{"formula": "wurtzite AlN", "sg": "#186", "case": "v_N-Ga_Al pair, charge -2, spin 1/2, about Cs symmetry", "xc": "DD-PBE0 on HSE06 geometries", "total spin population on the Al atoms [electrons]": 0.66, "total spin population on the Ga atoms [electrons]": 0.05, "total spin population on the N atoms [electrons]": 0.28}
{"formula": "gaseous SiH2(NEt2)2", "case": "name: bis(diethylamino)silane (BDEAS)", "xc": "binary-encounter-Bethe (BEB) theory on Hartree-Fock orbitals with an ωB97M-V threshold", "remark": "this method missed its lab check", "maximum total ionisation cross section by electron impact [Å²]": 29.1}
{"formula": "AlCu", "sg": "#12", "case": "single additional Al atom, having taken the site of one Cu, which it pushed off, cell with β = 125°", "xc": "RPBE + dilute-defect thermodynamics", "remark": "not checked against measurements", "effective E_f of the defect in stoichiometric material at low T [eV]": 0.81}
{"formula": "(001)-cut slab of θ-Al2O3 (C2/m) with 6 cationic layers and vacuum on both sides", "case": "indexed on a 11.8 × 2.9 × 5.6 Å cell, 2×1 cell, with 1 H2O taken up on each face per 34 Å² cell", "xc": "one-shot HSE06 on r²SCAN+rVV10 orbitals and geometries", "remark": "the same calculation in r2SCAN+rVV10 missed its lab check", "adsorption energy per H2O relative to the bare film (negative if favorable) [eV]": -2.362}
{"formula": "zinc-blende SiC", "case": "Au_Si center, 3C polytype, charge 0, spin 3/2, about Td symmetry", "xc": "HSE06", "total spin population on the Au atoms [electrons]": 0.59, "total spin population on the C atoms [electrons]": 2.15, "total spin population on the Si atoms [electrons]": 0.26}
{"formula": "antipolar Pbca-ZrO2 with 6.25% of the host cations replaced by neodymium and 1.56% of the oxygen sites left vacant to compensate", "case": "clamped to the polar phase's (001) plane at 0% biaxial strain, in its own lowest orientation, one quasi-random Zr30Nd2O63 cell", "xc": "LDA", "remark": "not checked against measurements", "relative energy with respect to the ferroelectric Pca2_1 film [meV per formula unit]": -6.1}
{"formula": "the reaction Ru(acac)2(CO)2* → Ru(acac)2(CO)* + CO* on Ru(0001) precovered with 5.0 O per nm²", "case": "1.59 nm² cell, acac: acetylacetonate", "xc": "harmonic transition-state theory on optB88-vdW//rev-vdW-DF2", "remark": "the same calculation in rev-vdW-DF2 missed its lab check on clean surfaces' barriers; any barrier to entering the layer is left out; may be too fast, as any rise to the separated fragments isn't counted", "log10 of the reactive sticking probability at 300 °C, assuming no blocking by the layer": 0.0}
{"formula": "initially clean GaAs(110) after adsorption of 0.7 O atoms per nm²", "case": "1.35 nm² cell", "xc": "HSE06//r²SCAN+rVV10", "remark": "a rebuilt layer, which a real surface needn't reach; r2SCAN+rVV10 missed its lab check on level shifts", "shift of the vacuum level from the unmodified surface, relative to the potential deep in the slab [eV]": -0.03}
{"formula": "Zr at the Σ11 (113)[1-10] symmetric tilt grain boundary in fcc Al", "case": "one solute atom per 0.93 nm²", "xc": "RPBE", "remark": "only its sign in r2SCAN was checked against measurements; may depend on the cell's size", "change in Griffith work of interfacial separation per solute atom (Rice-Wang, negative if embrittling), solute at the energetically preferred site on either fracture surface [eV]": 0.39}
{"formula": "hydroxylated m-HfO2(-111) with 2.3 terminal and 2.3 bridging OH groups per nm²", "case": "band of the Ru-C stretch of CH bonded to two C and Ru (2 modes per cell) at the reacting site after the step O-H* + Ru(EtCp)(dmpd) → O-Ru(EtCp)* + Hdmpd (dmpd = 2,4-dimethylpentadienyl), 1.3 nm² cell", "xc": "r²SCAN+rVV10", "remark": "the product may have lower forms", "d_avg of the bonds involved in the stretching mode [Å]": 2.131, "longitudinal Cartesian force constant between the bonded atoms [eV/Å²]": 7.9, "portion of the band attributable to the stated motion [%]": 33}
{"formula": "otherwise adsorbate-free InAs(110) surface", "case": "reaction AsH3(g) + CH3* → AsH2* + CH4(g) (exchange with a surface group; the molecule's H atom bonds to the surface group's C atom, and the rest of the molecule stays on the surface) at a surface In atom, a neighbouring As bears H, 1.57 nm² cell", "xc": "r²SCAN+rVV10", "zero-point vibrational energy (ZPVE) correction to the barrier height, measured from the adsorbed state [eV]": -0.07, "zero-point energy correction to the transition-state energy relative to the separated reactants [eV]": -0.02, "zero-point vibrational energy (ZPVE) correction to the adsorption energy of the reactant before it reacts [eV]": 0.05, "zero-point vibrational energy (ZPVE) correction to the reaction energy between separated reactants and separated products [eV]": 0.07}
{"formula": "amorphous In-Ga-Zn oxide (In:Ga:Zn = 10:1:1)", "case": "O atom (bonded to 2 In and 1 Ga; 2.40 Å from the defect) at an O vacancy holding one H (charge -1; as H on metal; the missing O was bonded to 3 In; nearest metals In at 1.8 Å, In at 2.2 Å, In at 2.2 Å, In at 2.9 Å and In at 3.6 Å)", "xc": "r2SCAN", "remark": "such values missed their lab check; a learned potential made the glass; it may ionize in a larger cell; metals trap two of the electrons, and in HSE06 such forms are almost never as stable as charge +1", "C_Q (e²qQ/h) of ¹⁷O [MHz]": 3.48, "asymmetry ηQ of the quadrupole coupling tensor": 0.53}